Calculated properties

4H-SiC (space group No. 186), In-on-C substitution, 4H, C(h) site, charge state +1, 2 unpaired electrons, free-carrier scattering neglected, defect concentration 1×10²⁰ cm⁻³, directionally averaged | PBEsol (partly with r2SCAN force constants) + T-matrix and Boltzmann transport (remark: the same calculation in r2SCAN missed its lab check on dopants that give free carriers; the defect's scattering is probably a little low; leaves out scattering by the defect's spin or reorientation; from a small supercell, whose images affect the defect strongly; sensitive to a small gap between the defect's levels) | phonon thermal conductivity kph at 300 K for a Casimir length of 20 nm 21.8 W/m-K | phonon thermal conductivity kph at 300 K for a Casimir length of 100 nm 41.7 W/m-K | phonon thermal conductivity kph at 300 K for a Casimir length of 1000 nm 62.8 W/m-K
cubic InAs (space group No. 216), interstitial Si atom, +2 charge state, 1 × 10²⁰ defects per cm³, excluding phonon scattering by free carriers | HSE06 (partly with r2SCAN force constants) + T-matrix and Boltzmann transport (remark: the same calculation in r2SCAN missed its lab check on dopants that give free carriers; the defect's scattering is probably a little low) | phonon thermal conductivity kph at 300 K for a Casimir length of 20 nm 2.55 W/m-K | phonon thermal conductivity kph at 300 K for a Casimir length of 100 nm 5.07 W/m-K | phonon thermal conductivity kph at 300 K for a Casimir length of 1000 nm 10.7 W/m-K
β-Ga₂O₃, interstitial Cu atom, charge state +1, free-carrier scattering neglected, defect concentration 1 × 10²⁰ cm⁻³, directionally averaged | PBEsol (partly with r2SCAN force constants) + T-matrix and Boltzmann transport (remark: the same calculation in r2SCAN missed its lab check on dopants that give free carriers; the defect's scattering is probably a little low) | lattice thermal conductivity at 300 K with defect scattering from force-constant changes only (defect mass neglected) 14.9 W/m-K
α-Al₂O₃, As-on-Al substitution, defect charge -2, As in a relaxed off-site position, scattering by free carriers excluded, 1e20 defects per cm³, mean over crystal directions | HSE06 (partly with r2SCAN force constants) + T-matrix and Boltzmann transport (remark: the same calculation in r2SCAN missed its lab check on dopants that give free carriers; the defect's scattering is probably a little low) | κ_lat at 300 K with the defect modeled as a pure force-constant perturbation 26.1 W/m-K
GaInZnO₄ (space group No. 160), Sn-on-Ga substitution, ordered approximant, net defect charge +1 e, 1×10²⁶ defects/m³, e-ph scattering omitted | PBEsol (partly with r2SCAN force constants) + T-matrix and Boltzmann transport (remark: the same calculation in r2SCAN missed its lab check on dopants that give free carriers; the defect's scattering is probably a little low; the real, disordered material conducts heat much less well) | lattice thermal conductivity perpendicular to the c axis at 300 K 23.6 W/m-K | κL ∥ c at 300 K 17.9 W/m-K
wurtzite AlN, interstitial O atom, charge state -2, free-carrier scattering neglected, defect concentration 1 × 10²⁰ cm⁻³, directionally averaged | r2SCAN + T-matrix and Boltzmann transport (remark: this method missed its lab check on dopants that give free carriers; the defect's scattering is probably a little low) | phonon thermal conductivity kph at 300 K for a Casimir length of 20 nm 25.4 W/m-K | phonon thermal conductivity kph at 300 K for a Casimir length of 100 nm 47.2 W/m-K | phonon thermal conductivity kph at 300 K for a Casimir length of 1000 nm 72.4 W/m-K
bixbyite In₂O₃, Ag-on-In substitution, indium site of C2 point symmetry, uncharged defect | PBEsol (partly with r2SCAN force constants) + T-matrix and Boltzmann transport (remark: the same calculation in r2SCAN missed its lab check; the change in the bonds probably reaches beyond the atoms calculated) | lattice contribution to the thermal conductivity at 300 K with 1 × 10¹⁷ defects per cm³ 12.8 W/m-K | 300 K lattice thermal conductivity at a defect density of 1E18 cm-3 12.8 W/m-K | lattice thermal conductivity at 300 K for a defect concentration of 1 × 10¹⁹ cm⁻³ 12.7 W/m-K | κ_latt(300 K) at a defect concentration of 1×10²⁰ cm⁻³ 12.1 W/m-K | lattice thermal conductivity (LTC) with 1 × 10^21 defects/cm^3 at T = 300 K 9.28 W/m-K
rutile GeO₂, As-on-Ge substitution, charge state +1, free-carrier scattering neglected, defect concentration 1 × 10²⁰ cm⁻³, directionally averaged | HSE06 (partly with r2SCAN force constants) + T-matrix and Boltzmann transport (remark: the same calculation in r2SCAN missed its lab check on dopants that give free carriers; the defect's scattering is probably a little low; the change in the bonds probably reaches beyond the atoms calculated) | phonon thermal conductivity kph at 300 K for a Casimir length of 20 nm 14.7 W/m-K | phonon thermal conductivity kph at 300 K for a Casimir length of 100 nm 26.7 W/m-K | phonon thermal conductivity kph at 300 K for a Casimir length of 1000 nm 41.0 W/m-K
β-Si₃N₄ (space group No. 176), interstitial O atom, neutral defect, directionally averaged | HSE06 (partly with r2SCAN force constants) + T-matrix and Boltzmann transport (remark: the same calculation in r2SCAN missed its lab check; this method makes the pure crystal's conductivity far too high) | lattice contribution to the thermal conductivity at 300 K with 1 × 10¹⁷ defects per cm³ 204 W/m-K | 300 K lattice thermal conductivity at a defect density of 1E18 cm-3 203 W/m-K | lattice thermal conductivity at 300 K for a defect concentration of 1 × 10¹⁹ cm⁻³ 189 W/m-K | κ_latt(300 K) at a defect concentration of 1×10²⁰ cm⁻³ 134 W/m-K | lattice thermal conductivity (LTC) with 1 × 10^21 defects/cm^3 at T = 300 K 66.5 W/m-K
zinc-blende GaAs, interstitial Fe atom, charge state +1, 3 unpaired electrons, free-carrier scattering neglected, defect concentration 1 × 10²⁰ cm⁻³ | r2SCAN + T-matrix and Boltzmann transport (remark: this method missed its lab check on dopants that give free carriers; the defect's scattering is probably a little low; leaves out scattering by the defect's spin or reorientation) | lattice thermal conductivity at 300 K with defect scattering from force-constant changes only (defect mass neglected) 24.6 W/m-K
zinc-blende GaP, Co-on-Ga substitution, charge state -1, 3 unpaired electrons, free-carrier scattering neglected, defect concentration 1 × 10²⁰ cm⁻³ | HSE06 (partly with r2SCAN force constants) + T-matrix and Boltzmann transport (remark: the same calculation in r2SCAN missed its lab check on dopants that give free carriers; leaves out scattering by the defect's spin or reorientation; the change in the bonds probably reaches beyond the atoms calculated) | κL (300 K, defect mass perturbation only) 109 W/m-K
cubic diamond (C), substitutional Rh atom, q = +1, without phonon-carrier scattering | PBEsol (partly with r2SCAN force constants) + T-matrix and Boltzmann transport (remark: the same calculation in r2SCAN missed its lab check on dopants that give free carriers; from a small supercell, whose images affect the defect strongly) | lattice contribution to the thermal conductivity at 300 K with 1 × 10¹⁷ defects per cm³ 2280 W/m-K | 300 K lattice thermal conductivity at a defect density of 1E18 cm-3 2140 W/m-K | lattice thermal conductivity at 300 K for a defect concentration of 1 × 10¹⁹ cm⁻³ 1550 W/m-K | κ_latt(300 K) at a defect concentration of 1×10²⁰ cm⁻³ 551 W/m-K
B3 AlP, Sb-on-P substitution, neutral charge state, defect density 1×10²⁰ cm⁻³ | PBEsol (partly with r2SCAN force constants) + T-matrix and Boltzmann transport (remark: the same calculation in r2SCAN missed its lab check) | κL (300 K, defect mass perturbation only) 39.6 W/m-K | κ_lat at 300 K with the defect modeled as a pure force-constant perturbation 71.0 W/m-K
α-GaN, Fe-on-Ga substitution, uncharged, 5 unpaired electrons per defect, mean over crystal directions | r2SCAN + T-matrix and Boltzmann transport (remark: this method missed its lab check; leaves out scattering by the defect's spin or reorientation) | lattice contribution to the thermal conductivity at 300 K with 1 × 10¹⁷ defects per cm³ 240 W/m-K | 300 K lattice thermal conductivity at a defect density of 1E18 cm-3 240 W/m-K | lattice thermal conductivity at 300 K for a defect concentration of 1 × 10¹⁹ cm⁻³ 238 W/m-K | κ_latt(300 K) at a defect concentration of 1×10²⁰ cm⁻³ 217 W/m-K | lattice thermal conductivity (LTC) with 1 × 10^21 defects/cm^3 at T = 300 K 135 W/m-K
baddeleyite-type HfO₂, Al-on-Hf substitution, defect charge -1, excluding free-carrier scattering, n_def = 1×10²⁰ cm⁻³, cell with a < b < c | r2SCAN + T-matrix and Boltzmann transport (remark: this method missed its lab check on dopants that give free carriers; the defect's scattering is probably a little low; the host's anharmonic force constants fit less well than usual) | lattice thermal conductivity along the a axis at 300 K 11.3 W/m-K | phonon thermal conductivity in the b direction at 300 K 12.4 W/m-K | lattice thermal conductivity κL along c* at 300 K 9.71 W/m-K
MgO (space group Fm-3m), As on O's site, charge +1, 2 unpaired electrons, no free-carrier scattering | PBEsol (partly with r2SCAN force constants) + T-matrix and Boltzmann transport (remark: the same calculation in r2SCAN missed its lab check on dopants that give free carriers; the defect's scattering is probably a little low; leaves out scattering by the defect's spin or reorientation) | lattice contribution to the thermal conductivity at 300 K with 1 × 10¹⁷ defects per cm³ 54.2 W/m-K | 300 K lattice thermal conductivity at a defect density of 1E18 cm-3 53.7 W/m-K | lattice thermal conductivity at 300 K for a defect concentration of 1 × 10¹⁹ cm⁻³ 50.0 W/m-K | κ_latt(300 K) at a defect concentration of 1×10²⁰ cm⁻³ 33.8 W/m-K | lattice thermal conductivity (LTC) with 1 × 10^21 defects/cm^3 at T = 300 K 13.8 W/m-K
zinc-blende InP (space group No. 216), Se-on-P substitution, +1 charge state, 1 × 10²⁰ defects per cm³, excluding phonon scattering by free carriers | r2SCAN + T-matrix and Boltzmann transport (remark: this method missed its lab check on dopants that give free carriers; the defect's scattering is probably a little low) | phonon thermal conductivity kph at 300 K for a Casimir length of 20 nm 4.35 W/m-K | phonon thermal conductivity kph at 300 K for a Casimir length of 100 nm 10.5 W/m-K | phonon thermal conductivity kph at 300 K for a Casimir length of 1000 nm 21.6 W/m-K
wurtzite BeO (space group P63mc), B on Be's site, charge -1, B relaxed off the site, no free-carrier scattering, 1e20 defects/cm³ | r2SCAN + T-matrix and Boltzmann transport (remark: this method missed its lab check on dopants that give free carriers; the defect's scattering is probably a little low) | lattice thermal conductivity perpendicular to the c axis at 300 K 127 W/m-K | κL ∥ c at 300 K 147 W/m-K